Simulation summary

Within HSE06 + one-dimensional multiphonon theory, a substitutional Na impurity at the Hf site (NaHf) in monoclinic hafnium(IV) oxide [P2₁/c] (net spin 1 μB at charge -2 and 0 μB at charge -3) (remark: one charge is never the lowest (negative U); the host also self-traps holes; from an extrapolated curve; other routes probably dominate; such values missed their lab check badly, and real capture can be far faster) is found to have a direct multiphonon capture cross-section at 300 K (hole capture at charge -3) of 4e-15 cm², a direct multiphonon capture cross-section at 150 K (hole capture at charge -3) of 9e-15 cm², a direct multiphonon capture cross-section at 450 K (hole capture at charge -3) of 2.3e-15 cm², a direct multiphonon capture coefficient at 300 K (hole capture at charge -3) of 2.6e-08 cm³/s and an activation energy of the capture cross-section near 300 K (hole capture at charge -3) of -0.03 eV.